4Hc-Se₂Ta (P6₃mc), substitutional Hf on the Ta site (Hf_Ta) (site 1 of 2), 1 in every 16 substituted / r²SCAN+D3(BJ) / unit cell dimension a 3.463 Å / c 25.73 Å / mean dopant-site bond length (CN = 6) 2.645 Å